Simulation summary

Compound; Space group; System; Functional; Computed bandgap [eV]; experiment
Ga6Se5S; P3m1; +1.6% uniaxial strain along [1-100]; M11; 5.9; -
Al1 C1 V2; No. 166; -; r2SCAN meta-GGA; 0.0; Al1 C1 V2 (MAX phase): band gap 0 eV (metallic, no gap)
Ba1 Ga1 Ni1 Pd1; No. 160; -; HSE06 hybrid DFT; 0.0; -
Al4 Co1 Cu2 Ir1; No. 35; -; mBEEF; 0.0; -
Ta2MoCN2; Ama2; -; HSE06 hybrid DFT; 0.0; -
Ag1 Ba1 In6; No. 123; -; HISS+SOC; 0.0; -
BaLaNO; R3m; +0.5% biaxial strain in the (10-10) plane; HSE06 hybrid DFT; 1.9; -
Hg1 Pd3; No. 139; using the Pd3In cell parameters; HSE12s; 0.0; -